Calculated properties

PBEsol on r2SCAN+rVV10 geometries gives a free-standing (100)-oriented film of polar orthorhombic HfO2 (Pmn21, 5 cation layers thick) (hkl relative to a 3.4 Å × 5.1 Å × 3.8 Å cell, unpassivated) (remark: not checked against measurements) a surface energy γ (mean of both faces) of 1.91 J/m2, an energy above the bulk monoclinic (P21/c) polymorph of 1040.6 meV per cation, an E_rel of the parent crystal (reference: bulk monoclinic P21/c) of 115.1 meV per cation and an abs. face-to-face vacuum-level offset of 0.00 eV.

one-shot HSE06 on r2SCAN+rVV10 orbitals and geometries predicts that an isolated slab with 8 metal-atom layers built from bulk ferroelectric Pca21 Hf0.5Zr0.5O2 in the (111) orientation (c as the polar axis, Hf layers alternating with Zr layers, 45 Å² surface cell with 4 H2O added to each side and 1 H⁺ removed from the positive side and placed on the negative side) (remark: not checked against measurements) has a surface energy γ (mean of both faces, relative to the crystal and free H2O at 0 K) of -0.17 J/m2, an energy with respect to the bulk monoclinic (P21/c) phase and isolated H2O at 0 K of 36.5 meV per cation, an E_rel of the parent crystal (reference: bulk monoclinic P21/c) of 66.1 meV per cation and an E_ads(H2O) per cell vs. the bare slab (negative = favourable) of -8.732 eV.

r2SCAN on r2SCAN+rVV10 geometries predicts that a free-standing (100) film of 6 cation layers cut from monoclinic (P21/c) ZrO2 (with 1 × (O replaced by NH) on each face per 28 Å² cell) (remark: not checked against measurements) has a surface energy γ (mean of both faces, relative to the crystal and free NH3 and H2O at 0 K) of 2.44 J/m2, a formation energy relative to bulk monoclinic P21/c and gas-phase NH3 and H2O at 0 K of 702.3 meV per cation and a ΔE per O → NH substitution vs. the bare slab (NH3 in, H2O out, negative if favorable) of 1.222 eV.